Task: estimate the r2SCAN result for an O atom (bonded to 1 Ga and 2 Zn; 2.68 Å from the defect) at an O vacancy holding one H (charge -1; as H on metal; the missing O was bonded to 1 Ga and 2 Zn; nearest metals Zn at 1.3 Å, Zn at 1.6 Å, Ga at 1.7 Å, In at 3.1 Å and Zn at 3.5 Å) in reduced-density amorphous InGaZnO₄ (ρ = 5.24 g cm⁻³) (remark: not checked against measurements; a learned potential made the glass; metals trap two of the electrons, and in HSE06 such forms are almost never as stable as charge +1; without the cell's charged background, about 0.2 eV higher per unit of positive charge; with the core hole its sign may differ).
Answer: initial-state oxygen 1s core-electron binding energy minus its mean value in the film without defects -0.23 eV and defect-induced initial-state shift in the O 1s binding energy of the same atom 0.13 eV